{"formula": "3C-SiC:NV⁻ at an applied strain of (−0.5, −0.5, −0.5)%", "xc": "VASP (PBE)", "zero-field splitting D [MHz]": 1726, "rhombic splitting E [MHz]": 2.37, "contact coupling a of ¹³C at C1 [MHz]": 43.8, "dipolar coupling b of ¹³C at C1 [MHz]": 22.0}